La3FeAl2O9 in P4/mmm, -1.5% uniaxial strain along [001] by CHGNet 0.3.0 (machine-learned potential) → volume 11.4 Å³ per atom
rhombohedral K3NaCrCl6 in R-3m, No. 166, external pressure of 2 GPa by r²SCAN → volume 26.1 Å³ per atom
cubic AuMn in Pm-3m, No. 221 by PW91 (remark: not the ground state) → volume 16.6 Å³ per atom
Si3Sn in P-4m2, +0.8% biaxial strain in the (001) plane by LDA → volume 23.0 Å³ per atom